When ordered Hf₀.₅Zr₀.₅Se₂ [I4̄m2, #119] (at a pressure of 1.5 GPa) is calculated with MACE-MPA-0 (machine-learned potential), the min. optical phonon freq. at Γ (imag. as negative) is -36.54 cm-1.
When a 2D form of ZrTe₂ (zirconium ditelluride) (biaxially strained in plane by +6%) is calculated with PET-OMAD-S (machine-learned potential) (remark: without LO-TO splitting), the maximum zone-center phonon frequency (no LO-TO splitting) is 202 cm-1.
We ran GGA-PBEsol on RbAlBr4 [P21/c] and found that its heat of formation is -1.4 eV per atom.
When AsGa₄PSb₂ [Cm, #8] (-1.6% equibiaxial strain in (001)) is calculated with PW91, the strain energy per atom is 4.835 meV per atom and the average in-plane stress (σxx + σyy)/2 (tensile > 0) is -1.806 GPa.
When delafossite CoO₂Pd [R3̄m, #166] (uniaxial [112̄0] strain of +2.4%) is calculated with GGA-PBEsol, the cell volume per atom is 10 A^3/atom.
When ordered Sc₀.₅Al₀.₅N [R3m, #160] is calculated with GGA-PBE, the low-frequency dielectric constant is 11.
We ran GGA-PBEsol on PtCo7Ge7Si [Cm] and found that its cell volume per atom is 13 A^3/atom.
When VZr2N3 [I4/mmm] is calculated with MACE-MPA-0 (machine-learned potential), the min. optical phonon freq. at Γ (imag. as negative) is 112.9 cm-1.